compound; space group; system; theory; remark; result
A15 Cr3Pt; #223; -; hybrid DFT (HSE06); -; minimum optical phonon frequency ω_min at the Γ point (imaginary modes negative) -140.7 cm-1
CdSnS2; #123; -; optB88-vdW; -; minimum optical phonon frequency ω_min at the Γ point (imaginary modes negative) 38.67 cm-1
ordered Ga0.75Al0.25P0.25As0.75; #156; (0001) biaxial strain, ε∥ = +2%, ε⊥ = 0; hybrid DFT (HSE06); -; minimum optical phonon frequency ω_min at the Γ point (imaginary modes negative) 53.77 cm-1
Ru; -; under uniaxial strain of -2% in the [1-100] direction; DFT (r2SCAN); doubtful: the k-mesh, or the interpolation on it, may be too coarse; minimum optical phonon frequency ω_min at the Γ point (imaginary modes negative) 193.9 cm-1
RbScGeCl6; P312; -; DFT (PBEsol); -; "minimum optical phonon frequency ω_min at the Γ point (imaginary modes negative) 25.21 cm-1; mean electronic dielectric constant ε∞ 3.263; orientationally averaged refractive index in the long-wavelength limit 1.806; double refraction (ne − no) -0.262"
SrNiZn2; R3m; on the lattice of SrNiCu2; hybrid DFT (HSE06); -; minimum optical phonon frequency ω_min at the Γ point (imaginary modes negative) 79.54 cm-1
Cu3Sn4; #12; -; PET-OMat-S (machine-learned potential); -; minimum optical phonon frequency ω_min at the Γ point (imaginary modes negative) 49.91 cm-1
LuScAs2O8; #119; sheared by +4.5% between the [001] and [100] axes; DFT (PBEsol); -; "minimum optical phonon frequency ω_min at the Γ point (imaginary modes negative) 82.22 cm-1; mean electronic dielectric constant ε∞ 3.977; orientationally averaged refractive index in the long-wavelength limit 1.994"
ScAg2Zn; #225; -; optB88-vdW; -; minimum optical phonon frequency ω_min at the Γ point (imaginary modes negative) 96.28 cm-1
InAlSn2; P4/mmm; -; DFT-LDA; -; minimum optical phonon frequency ω_min at the Γ point (imaginary modes negative) 44.91 cm-1
L12-ordered Ni3Co; -; -; HISS; -; minimum optical phonon frequency ω_min at the Γ point (imaginary modes negative) 220.2 cm-1
BeCd2ZnTe4; #160; +3% isotropic strain within the (0001) plane; DFT (r2SCAN); -; minimum optical phonon frequency ω_min at the Γ point (imaginary modes negative) 27.35 cm-1